compound  case  functional  remark  energy relative to its polar form at 2 V/nm [meV per 10-atom cell]
a CuInP2S6-type monolayer of CuInP2S6 at the transition state of uniform reversal with its dipole opposite to the polar form's  the polar form is taken with its dipole pointing up, in an applied vertical field D/ε0, positive upward, atoms held fixed  r2SCAN+rVV10  not checked against measurements  265.89
CuInP2S6-type monolayer of CuInP2Se6 at the transition state of uniform reversal with its dipole like the polar form's  the polar form is taken with its dipole pointing up, in an applied vertical field D/ε0, positive upward, atoms held fixed  r2SCAN+rVV10  not checked against measurements  130.26